DFT results

Ta₅WAl₂C₄ (P3̄m1, No. 164), neutral W-on-Ta antisite (W(Ta)) (site 3 of 3), 48-atom cell, from the pure elements by MACE-MPA-0 (machine-learned potential) -> defect formation energy 1.55 eV
Zr₃AgZn₂ (P4/mmm, No. 123) by DFT-PBEsol -> DOS within ~0.4 eV of EF 0.886 states/eV per atom
Pt3Ni2Au (P4/mmm), (110) surface, 3.9 Å film by v2-sregTM -> DOS within ~0.2 eV of EF 1.077 states/eV per atom, spin polarization near the Fermi level -54.66 %, maximum atom-resolved spin moment 0.978 μ_B
Au₄In₃Sb (Pmm2, No. 25), Au-site Hg (Hg(Au)) (next to 2 Au, 3 In and 4 Sb), 6.25% Hg by DFT (r2SCAN) -> DOS within ~0.4 eV of EF 0.318 states/eV per atom
Ni₉ZnSb₂ (P4/mmm, No. 123), Zn-site Sn (Sn(Zn)), 1 in 4 by DFT-PBEsol -> DOS within ~0.4 eV of EF 0.754 states/eV per atom, total spin magnetic moment of the cell 0.000 μ_B, maximum atom-resolved spin moment 0.000 μ_B
Cs₂KRhF₆ (Fm3̄m, No. 225), (110) facet, 9.6 Å film by hybrid DFT (HSE06) -> specific surface energy 0.36 J m-2
Ba₆PtS₅ (C2/m, No. 12), (010) facet, 20.1 Å film by SCAN+rVV10 -> electron affinity 2.10 eV
La₄PdSeSO (P1̄, No. 2) by DFT (r2SCAN) -> DOS within ~0.4 eV of EF 0.560 states/eV per atom
SrAu₄Zn₆ (P6̄m2, No. 187) by hybrid DFT (HSE06) -> DOS within ~0.4 eV of EF 0.327 states/eV per atom
NbIrPb (F4̄3m, No. 216) by EV93 -> conduction-band effective mass 0.23 m₀
Y₄Co₄Ga (C2/m, No. 12), neutral Co self-interstitial (Coᵢ), 27-atom cell by DFT-PBEsol -> DOS within ~0.4 eV of EF 1.055 states/eV per atom
Cs₂PbSbH (P2₁/m, No. 11), Sb-site Sn (Sn(Sb)), 1 in 8 by hybrid DFT (HSE06) (remark: doubtful) -> computed widest DOS gap near the Fermi level EF 0.724 eV, computed occupied-unoccupied gap 0.724 eV
TiMo3S5Se3 (Cm), neutral Se-on-S antisite (site 2 of 5), 24-atom cell by GFN1-xTB (tight binding) (remark: doubtful: it relaxed to a cell whose proportions differ from the given one's by over 8%) -> DOS within ~0.4 eV of EF 0.431 states/eV per atom
RbKZnGe (Amm2, No. 38) by AM05 -> ΔEf -0.06 eV/atom
HfSeTe (Cm, No. 8), Te-site I (I(Te)) (site 4 of 5), 1 in 10 by rVV10 -> DOS within ~0.4 eV of EF 0.282 states/eV per atom
Ag₂MnAlS₄ (C2, No. 5) by optPBE-vdW -> DOS within ~0.4 eV of EF 0.343 states/eV per atom, spin polarization near the Fermi level 94.36 %, maximum atom-resolved spin moment 3.804 μ_B
BiTe₂ (C2/m, No. 12), sheet, 3 layers by HISS -> computed smallest direct gap 1.105 eV, hole conductivity effective mass (directional harmonic mean) 0.157 m₀
Ta₂NbWC₃ (R3m, No. 160) by DFT (r2SCAN) -> DOS within ~0.4 eV of EF 0.352 states/eV per atom
AgInSiSe₄ (I4̄, No. 82), In-site Hf (Hf(In)), 1 in 5 by hybrid DFT (HSE06) -> computed widest DOS gap near the Fermi level EF 1.728 eV, computed occupied-unoccupied gap 0.597 eV, total spin magnetic moment of the cell 1 μ_B, maximum atom-resolved spin moment 0.544 μ_B
zinc-blende gallium nitride (F4̄3m, No. 216), neutral N self-interstitial (Nᵢ), 32-atom cell, Ga-rich by DFT (LDA) (remark: doubtful: it includes the strain energy of another functional's geometry) -> defect formation energy 6.26 eV
NbGe, (001) film, about 10 Å thick, with Ta for the outermost Nb by HSE12s -> work function Φ 4.17 eV
Bi2Te2Se (Cm) by r2SCAN+D3(BJ) -> mean atomic volume 33.5 Å³ per atom
ZrPd₅Ga (P4/mmm, No. 123) by optPBE-vdW -> DOS within ~0.4 eV of EF 0.204 states/eV per atom
Pb2SnTeSe2 (Cm) by DFT-PBEsol -> mean atomic volume 29.4 Å³ per atom
ScRh2Si (I4/mmm), neutral Sc vacancy, 32-atom cell, from the pure elements by MACE-MPA-0 (machine-learned potential) (remark: doubtful: it relaxed to a cell whose proportions differ from the given one's by over 8%) -> defect formation energy 2.17 eV
FrLi2AgS2 (C2/m) by PBE0 -> computed bandgap energy 4.10 eV
Y₂FeGa₆, (111) film, about 15 Å thick (on the ordered crystal's own axes), with In for the outermost Ga by PBEsol+DMFT -> largest local d moment surviving at long times in the paramagnet 1.777 μ_B, largest unscreened (instantaneous) d-shell local moment 2.271 μ_B
K2NiF4-type Ca2SiO4 (I4/mmm), Au substituting for Ca, 1 in 10 by MS0 (remark: doubtful: it includes the strain energy of another functional's geometry) -> substitutional energy 8.93 eV
monoclinic yttrium niobate, Nb-site Hf (Hf(Nb)), 1 in 4 by hybrid DFT (HSE06) -> substitutional energy 1.36 eV
Ir3Si (I4/mcm) by TASK -> DOS within ~0.4 eV of EF 0.519 states/eV per atom
Cs₂NbBr₂I₄ (C2/m, No. 12), (001) facet, 13.1 Å film by PET-MAD-S 1.6 (machine-learned potential) -> specific surface energy 0.05 J m-2
SrAl₂Te₄ (P4/nbm, No. 125) by DFT (r2SCAN) -> conduction-band effective mass 0.29 m₀